Simulation summary

ordered Cd0.25Zn0.75O (1 0 0) surface in No. 121, t_film = 11.7 Å
functional: HSEsol
E_vac − E_VBM: 7.3 eV

ordered ZrSe0.5Te1.5 in No. 164, two-dimensional (2D) nanosheet, 2 ML
functional: HISS
E_vac − E_VBM: 5.3 eV

InGaSTe in No. 160, two-dimensional (2D) nanosheet, 3 ML
functional: TM
remark: doubtful
E_vac − E_VBM: 6.0 eV

BaZrWN4 (1 0 0) surface in No. 11, t_film = 10.9 Å
functional: HSE12s
E_vac − E_VBM: 5.4 eV

MoBiF6 (10-10) surface in No. 148, t_film = 4.9 Å
functional: hybrid DFT (HSE06)
E_vac − E_VBM: 6.3 eV

In3GaP2Sb2 (11-20) surface in No. 160, t_film = 6.5 Å
functional: DFT (r2SCAN)
E_vac − E_VBM: 5.1 eV

VTe2H in R3m, sheet, 1 layer
functional: rVV10
E_vac − E_VBM: 5.0 eV

Na2LiPSe4 in I-4, (100) surface, 10.7 Å film
functional: PBEsol+D3(BJ)
E_vac − E_VBM: 5.5 eV

Bi2InO4F (0 1 0) surface in No. 12, t_film = 8.5 Å
functional: r2SCAN+D3(BJ)
E_vac − E_VBM: 5.7 eV

Cs2LiFeCl6 (1 1 0) surface in No. 225, t_film = 14.1 Å
functional: HSE12s
remark: not the ground state
E_vac − E_VBM: 7.8 eV

RhPoAt in No. 12, two-dimensional (2D) nanosheet, 2 ML
functional: rev-vdW-DF2
E_vac − E_VBM: 4.4 eV

Fr5AuBr4 in I4/mmm, (100) surface, 10.3 Å film
functional: HISS
E_vac − E_VBM: 4.6 eV